First-principles data

We ran PBEsol on In2Ga2PAs3 (space group F-43m) and found that its bulk modulus B is 63 GPa.
When the scandium manganese germanide ScMnGe (space group P4/nmm, #129) is calculated with PBEsol, the bulk modulus B is 118 GPa.
We ran r2SCAN on Ti2Al3Ru3 (space group R-3m) and found that its bulk modulus B is 170 GPa.
We ran MACE-MPA-0 (machine-learned potential) on Cd5Zn2Se3Te4 (space group R3m) and found that its bulk modulus B is 39 GPa.
When intermetallic TiCuAl<sub>2</sub> (space group P4/mmm, #123) (lattice parameters set to TiPtAl<sub>2</sub> values) is calculated with MACE-MPA-0 (machine-learned potential), the bulk modulus B is 94 GPa.
We ran r2SCAN on the zirconium aluminum sulfide Zr<sub>3</sub>AlS (space group Cmcm, #63) and found that its bulk modulus B is 123 GPa.
We ran rev-vdW-DF2 on CoAsO<sub>4</sub> (space group P2/m, #10) and found that its bulk modulus B is 78 GPa.
When the barium lead rhodium germanide BaPbRhGe<sub>2</sub> (space group I4mm, #107) is calculated with PBEsol, the bulk modulus B is 78 GPa.